Task: estimate the DFT (r2SCAN) result for EuIr2P2 in P4/nmm.
Answer: bulk modulus 178 GPa

Q: What does DFT (r2SCAN) give for AsPa2Se in R-3m?
A: The bulk modulus is 121 GPa.

Q: What does r2SCAN+rVV10 give for PtRb2S2 in Immm?
A: The bulk modulus is 41 GPa.

Task: estimate the DFT (r2SCAN) result for CeLu2Sc2Al5 in R-3m.
Answer: bulk modulus 71 GPa

Q: What does DFT-PBE give for B10Na2Nb3 in R-3m?
A: The bulk modulus is 150 GPa.

Task: estimate the r2SCAN+rVV10 result for Bi25O24Cl27 in Cm.
Answer: bulk modulus 23 GPa

Q: What does DFT-PBE give for B4CoTa3 in Immm?
A: The bulk modulus is 258 GPa.

Q: What does DFT (r2SCAN) give for AlCo2GeSi in P3m1?
A: The bulk modulus is 180 GPa.

Q: What does DFT (r2SCAN) give for NaNbS2 in P6_3/mmc?
A: The bulk modulus is 83 GPa.

Task: estimate the DFT (r2SCAN) result for NaCl-type InP.
Answer: bulk modulus 85 GPa
In experiments on it, the bulk modulus is 130 GPa (6-coordinate, high-pressure phase).

Q: What does DFT (r2SCAN) give for Eu2O4Si in C2/m?
A: The bulk modulus is 105 GPa.

Q: What does DFT (r2SCAN) give for CMn2N3 in R-3m?
A: The bulk modulus is 143 GPa.

Task: estimate the DFT (r2SCAN) result for MgO4TiZn in Imma.
Answer: bulk modulus 170 GPa

Q: What does DFT (r2SCAN) give for CFe6Zn2 in Fm-3m?
A: The bulk modulus is 164 GPa.

Task: estimate the DFT (r2SCAN) result for LiScSn2Zn2 in P3m1 (spin-restricted).
Answer: bulk modulus 63 GPa

Q: What does r2SCAN+rVV10 give for BiCdSe3Tl in R3m?
A: The bulk modulus is 45 GPa.

Task: estimate the DFT-PBE result for CoHf2 in Fddd (spin-restricted).
Answer: bulk modulus 131 GPa

Q: What does DFT-PBE give for Pr2Co13B4 in P-6m2?
A: The bulk modulus is 186 GPa.

Task: estimate the DFT (r2SCAN) result for B6Co2Y in Cmmm.
Answer: bulk modulus 227 GPa

Task: estimate the DFT (r2SCAN) result for Be4Ir3LaPt in P4/nmm.
Answer: bulk modulus 160 GPa

Q: What does r2SCAN+rVV10 give for sulvanite-type Cu3Se4V?
A: The bulk modulus is 43 GPa.

Q: What does DFT-PBE give for InTa5 in P4/mmm?
A: The bulk modulus is 165 GPa.

Q: What does DFT (r2SCAN) give for Cl6TaTl in F-43m (spin-restricted)?
A: The bulk modulus is 11 GPa.

Task: estimate the DFT-PBE result for CrB-type GaSc.
Answer: bulk modulus 76 GPa